DFT results

alpha-alumina, C dopant on an Al site complexed with a Mg dopant on an Al site (C_Al–Mg_Al), charge +2, spin 1, about C1 symmetry, nucleus: Al with 6 O at 1.79 to 2.01 Å, 3.3 Å from the atom with the most spin by HSE06 (remark: the isotropic part lacks core polarization) -> principal ²⁷Al hyperfine value (smallest in size) -12.6 MHz, principal ²⁷Al hyperfine value (middle in size) -14.2 MHz, principal ²⁷Al hyperfine value (largest in size) -14.8 MHz